TM run on PbSn4S5 in I4, neutral antisite Sn on the S sublattice (next to 1 Pb and 5 Sn), supercell of 30 atoms (remark: doubtful: the cells may differ in a second way, such as a distortion that only some of them made, so their differences needn't come from the stated change) finished: computed energy separation between the highest filled and lowest empty states = 0.000 eV
HSE06 run on ordered Ba0.5Ca0.5AgAs in P-3m1, Pb-on-Ag substitution, substituted fraction x = 1/8 finished: computed energy separation between the highest filled and lowest empty states = 0.000 eV